| Formula | Space group | Case | Method | Remark | Substitution energy [eV] |
|---|---|---|---|---|---|
| W$_2$MoS$_5$Te | No. 156 | substitutional As on the S site (site 2 of 5), on 1 of 20 sublattice sites | r2SCAN+D3(BJ) | - | 1.92 |
| Ba2PtZn2 | C2/m | Ni substituting for Pt, 1 in 6 | HSE06 | - | 1.97 |
| MgCd$_2$O$_3$ | No. 36 | substitutional Zn on the Cd site, on 1 of 12 sublattice sites | MACE-MPA-0 (machine-learned potential) | - | -0.71 |
| Cd2GeAs4 | Pnma | Pb substituting for Cd, 1 in 8 | r2SCAN | - | 0.82 |
| Li2MnBr5 | Cm | Ni substituting for Mn, 1 in 4 | HSE06 | - | 1.63 |
| orthorhombic LaInO$_3$ | No. 62 | substitutional Rh on the In site, on 1 of 8 sublattice sites | optB88-vdW | doubtful: it includes the strain energy of another functional's geometry | 1.95 |
| rock-salt PbSe | - | substitutional Zn on the Pb site, on 1 of 16 sublattice sites | PBEsol | - | 0.61 |
| CrB-type ZrAl | No. 63 | substitutional Na on the Zr site, on 1 of 12 sublattice sites | HSE06 | - | 2.72 |